First-principles data

According to r2SCAN meta-GGA, a nearest-neighbor Li_Al–C_N pair in aluminum nitride (remark: C_N–Li_Al(+2) has rearranged away from the named sites; C_N–Li_Al can rearrange into a lower defect) has a metastable (2+/+) double donor level above the valence band of 1.47 eV.